Within DFT (LDA), Al2PSb (space group R3m) is found to have a theoretical smallest direct gap of 0.477 eV.
Within PET-OMAD-S+D3(BJ) (machine-learned potential), Mo2S2SeTe (space group Cm) (-1% biaxial strain in the (100) plane) is found to have a lowest optical phonon at the zone centre (negative if imaginary) of 118.9 cm⁻¹.